DFT results

With r2SCAN meta-GGA, we obtain for Si on Ga's site with added H near the interface of Al2O3 on cation-terminated In0.5Ga0.5As(001) (3.7 Å deep in In0.5Ga0.5As, from interface 1 at its cation-terminated top (001) face bordering Al2O3) (remark: one site in one model; one charge is only metastable; the same calculation in HSE06 missed its lab check) a Fermi level position above the In0.5Ga0.5As VBM where the stable charge state changes between +1 and 0 of -0.28 eV.